## hydroxylated monoclinic ZrO2(001), with 7.5 bridging OH per nm², after replacing 3.7 OH per nm² by Cl, 1.07 nm² supercell
r²SCAN+rVV10 results
remark: from a provisional projection
mean Cl-Zr ICOHP (added Cl bonded to 2 Zr): -2.75 eV
mean Cl-Zr bond order ICOBI (added Cl bonded to 2 Zr): 0.45